{"formula": "m-zirconia", "case": "complex formed by a substitutional Ge impurity at the Zr site and a substitutional Y impurity at the Zr site, charge 0, spin 1/2, about C1 symmetry, nucleus: Zr with 7 O at 2.02 to 2.36 Å, 2.12 Å from the atom with the most spin", "xc": "DFT-HSE06", "remark": "a lower, rearranged state exists; the isotropic part is numerically unsure by about 3 MHz; the isotropic part lacks core polarization", "isotropic ⁹¹Zr hyperfine coupling a [MHz]": 14.9}